First-principles data

monolayer α-In$_{2}$Se$_{3}$ (tetrahedral side up) sliding over monolayer α-In$_{2}$Se$_{3}$ (tetrahedral side down) from the AbBcA BaCcB to the AbBcA CbAaC configuration, in-plane lattice strained -2% along both axes, site letters run upward, cations lowercase and anions uppercase by optB86b-vdW (remark: not checked against measurements; a layer's own planes slip at some shifts, so it may keep its form only by symmetry; sensitive to the choice of valence shells; a change to the β form may be easier than sliding) -> interlayer slip barrier 20.89 meV per unit cell, sliding energy barrier per unit area 1.533 meV/Å^2